Computed values

Within HSE06, a substitutional indium impurity at the lead site (In_Pb) (site 1 of 4) in trigonal Pb₄Sn₂Se₅Te (P3m1) (substitution level 1/12) (remark: doubtful: it includes the strain energy of another functional's geometry) is found to have a substitution energy E_sub of 0.57 eV.